Simulation summary

Task: estimate the r2SCAN + SOC result for Hf4CoCu (P4/mmm).
Answer: orbital moment of Cu for c-axis magnetisation 0.000 μB and m_orb(Cu) for M ∥ a 0.002 μB

Task: estimate the HSE06 result for an oxygen atom occupying a phosphorus lattice site in Cu4SiP8 (I4_1/a) (frac. coords [0.09, 0.14, 0.37], Wyckoff symbol 16f).
Answer: (+/-) thermodynamic transition level above the valence band edge 0.95 eV and (+/-) thermodynamic transition level below the conduction band edge 0.97 eV

Q: What does r2SCAN+rVV10 give for TlAuCl2 (R-3m)?
A: The principal EFG component V_zz at the Au site is -35.1 ×10²¹ V/m², the Au-site field-gradient asymmetry parameter is 0.00, the magnitude of the Au quadrupole coupling constant is 465 MHz and the max. NQR freq. (Au) is 232 MHz.

Task: estimate the r2SCAN with HSE06 band edges result for a tungsten atom occupying a tantalum lattice site in tetragonal Ba2YTaO6 (remark: further charges may be stable).
Answer: zero-phonon transition energy for hole capture by the q = 0 defect 4.04 eV, relaxation energy for hole capture in charge state 0 0.95 eV, mean phonon energy ħω for hole capture at q = 0 84 meV, emission maximum assuming radiative hole capture by a center of charge 0 3.09 eV and PL FWHM (300 K, hole capture, initial charge 0) 0.69 eV

Task: estimate the r2SCAN+rVV10 with HSE06 band edges result for cubic KZnF3(100) grown on tetragonal Bi2O2Se(103) (remark: this method missed its lab check).
Answer: conduction band step from the substrate to the film 3.46 eV

Task: estimate the r2SCAN+rVV10 result for BaCe2CuSe5 (I4/mcm).
Answer: ⟨V_Bader⟩(Ba) 26.5 Å^3, ⟨V_Bader⟩(Ce) 19.5 Å^3, ⟨V_Bader⟩(Cu) 14.1 Å^3 and ⟨V_Bader⟩(Se) 29.3 Å^3

Task: estimate the HSE06 result for a copper atom occupying a lanthanum site in melt-quenched amorphous La2O3 (mean across sites) (remark: this method missed its lab check; a learned potential made the glass).
Answer: unrelaxed charge transition level from E_VBM, -2 → -1 in the -2 geometry 0.44 eV and vertical charge transition level below the CBM, charge -2 to -1 4.33 eV

Task: estimate the r²SCAN result for MgAuAl (Pnma).
Answer: principal EFG component V_zz at the Au site 21.1 ×10²¹ V/m² and Au-site field-gradient asymmetry parameter 0.63

Task: estimate the r2SCAN shifted to the HSE06 gap result for AgPtF6 (C2/m).
Answer: optical absorption coefficient for vertical transitions at a wavelength of 589 nm 35 per μm

Q: What does r²SCAN give for YMnIrSi2 (I-4m2)?
A: The principal EFG component V_zz at the Mn site is -0.60 ×10²¹ V/m² and the Mn-site field-gradient asymmetry parameter is 0.79.

Q: What does r²SCAN give for BaAg2Sn2 (I4/mmm)?
A: The first (lowest) plasmon energy is 10.10 eV.

Task: estimate the r²SCAN result for Sr2NdCu2NbO8 (I4/mcm).
Answer: magnon bandwidth 433 meV and fastest spin-wave speed 140 km s⁻¹

Task: estimate the HSE06 + SOC result for holes in ZnTiO3 (R-3c).
Answer: thermoelectric power (TEP) at 300 K with doping of 1e+18 per cubic centimetre 660 μV K⁻¹, thermoelectric power (TEP) at 300 K with doping of 1e+19 per cubic centimetre 462 μV K⁻¹, thermoelectric power (TEP) at 300 K with doping of 1e+20 per cubic centimetre 269 μV K⁻¹ and thermoelectric power (TEP) at 300 K with doping of 1e+21 per cubic centimetre 116 μV K⁻¹

Task: estimate the r2SCAN+rVV10 result for Rb2Tl2Te2Se (C2/m).
Answer: Te-site field-gradient asymmetry parameter 0.12

Task: estimate the r²SCAN result for HfIrAl2 (Cmcm).
Answer: principal EFG component V_zz at the Hf site -28.3 ×10²¹ V/m², magnitude of the Hf quadrupole coupling constant 2307 MHz, max. NQR freq. (Hf) 467 MHz, principal EFG component V_zz at the Ir site 16.1 ×10²¹ V/m² and Ir-site field-gradient asymmetry parameter 0.36

Task: estimate the r2SCAN shifted to the HSE06 gap result for CsAg2HfF8 (C2/m).
Answer: calculated onset energy in excess of the band gap E_g 0.02 eV and ideal solar cell efficiency η (thickness L = 0.5 μm, direct absorption) 11.8 %

Q: What does r2SCAN+rVV10 give for cubic InSb(100) with a hexagonal AuSn(10-11) overlayer?
A: The interface dipole is 0.14 eV.

Q: What does r²SCAN give for MnCoGa2 (I4/mmm)?
A: The principal EFG component V_zz at the Co site is 7.69 ×10²¹ V/m².

Task: estimate the r2SCAN+rVV10 result for the 189Os Mössbauer spectrum of C8H12Cl3N5Os (C2/c).
Answer: electric quadrupole interaction parameter eQV_zz for osmium 27.36 mm/s, principal EFG component V_zz at the Os site 38.4 ×10²¹ V/m² and Os-site field-gradient asymmetry parameter 0.77

Q: What does r2SCAN+rVV10 give for In2Te2Se (Cc)?
A: The square root of the per-axis mean-square displacement (MSD) of In at 0 K is 0.045 Å, the square root of the per-axis mean-square displacement (MSD) of Te at 0 K is 0.043 Å and the square root of the per-axis mean-square displacement (MSD) of Se at 0 K is 0.053 Å.

Q: What does r²SCAN give for the 197Au Mössbauer spectrum of Ba8Au2In3 (Cmmm)?
A: The quadrupole splitting (QS) at the Au site is 0.56 mm/s, the principal EFG component V_zz at the Au site is 5.22 ×10²¹ V/m² and the Au-site field-gradient asymmetry parameter is 0.19.

Q: What does r2SCAN + SOC give for Ni14GeSi (P4/mmm)?
A: The anisotropy constant K is -0.21 MJ/m³ and the magnetic anisotropy energy (MAE) is -0.018 meV per magnetic atom.

Task: estimate the r2SCAN+rVV10 with HSE06 band edges result for PbI2 monolayer on a NbS2 electrode (remark: this method failed a lab check: a barrier's change between two contacts, against spectra).
Answer: n-SBH 1.79 eV

Q: What does r2SCAN with HSE06 band edges give for a silicon atom occupying an aluminum lattice site in YAlO3 perovskite (in the growth environment that most promotes this defect)?
A: The energy of defect formation with the Fermi level at the gap centre is 0.54 eV.

Q: What does r²SCAN give for K2RuF8 (C2/m)?
A: The net magnetization is 0.00 μB/atom.

Q: What does HSE06 + SOC give for holes in SrB2C2 (I4/mcm)?
A: The thermoelectric power (TEP) at 300 K with doping of 1e+18 per cubic centimetre is 552 μV K⁻¹, the thermoelectric power (TEP) at 300 K with doping of 1e+19 per cubic centimetre is 356 μV K⁻¹, the thermoelectric power (TEP) at 300 K with doping of 1e+20 per cubic centimetre is 173 μV K⁻¹ and the thermoelectric power (TEP) at 300 K with doping of 1e+21 per cubic centimetre is 60 μV K⁻¹.

Task: estimate the HSE06 + SOC result for Ba3SiO (Imma).
Answer: thermopower S (undoped, T = 300 K) 35 μV K⁻¹, thermopower S (undoped, T = 600 K) 9 μV K⁻¹ and thermopower S (undoped, T = 900 K) -8 μV K⁻¹

Task: estimate the r2SCAN with HSE06 band edges result for W on Ta's site in KNaNdTaO5 (P4/nmm) (in the growth that favours it most).
Answer: ΔE_f(q = +1) with the Fermi energy at the VBM -3.40 eV, ΔE_f(q = 0) with the Fermi energy at the VBM 0.57 eV and ΔE_f(q = -1) with the Fermi energy at the VBM 5.48 eV

Q: What does r²SCAN give for LiAsSe2 (Cc)?
A: The Se a-axis RMS displacement at 298 K is 0.123 Å, the u_rms(Se) along b at 298 K is 0.127 Å and the r.m.s. amplitude of thermal vibration of Se along the c-axis at T = 298 K is 0.125 Å.

Task: estimate the r²SCAN result for WFeB4 (P-6m2).
Answer: negative ratio of transverse to axial strain 0.14

Q: What does r²SCAN give for LiLaPu2N4 (Cmcm)?
A: The principal EFG component V_zz at the Li site is 0.06 ×10²¹ V/m², the Li-site field-gradient asymmetry parameter is 0.10, the magnitude of the Li quadrupole coupling constant is 0.054 MHz, the max. NQR freq. (Li) is 0.027 MHz, the principal EFG component V_zz at the La site is 6.98 ×10²¹ V/m² and the La-site field-gradient asymmetry parameter is 0.23.

Q: What does GW (G0W0@HSE06) give for Ag2GeTe2Se (Cmc2_1)?
A: The calculated band gap E_g is 0.87 eV.